DFT results

We ran PBEsol on a neutral vacancy on the N sublattice (next to 4 Hf, 1 Nb and 1 V) in VNbHf₂N₄ (Cm, No. 8) (32-atom cell, μi = μi(pure element)) and found that its defect formation energy is 3.10 eV.
We ran PBEsol on the (100) surface of PdYBC (P4/nmm, No. 129) (t_film = 11.1 Å) and found that its surface energy is 1.96 J/m2.
When the (11-20) surface of Hg2ZnTe3 (P3m1) (4.5 Å film) is calculated with r²SCAN+D3(BJ)-ATM, the electron affinity is 3.51 eV.
We ran HSE06+D3(BJ) on a two-dimensional (2D) nanosheet of Ti₂PS₂ (R-3m, No. 166) (number of layers: 2) and found that its density of states within about 0.2 eV of the Fermi level is 0.379 states/eV per atom.